According to r2SCAN, monoclinic CsRb₂PuF₆ (P2₁/c) has a net moment of 0.50 μB/atom.
At the r2SCAN level, triclinic AgCu(SeO₄)₂ (P1̄) shows an elastic constant (C45) of 0.2 GPa, an elastic constant (C46) of 7.0 GPa and an elastic constant (C56) of 2.1 GPa.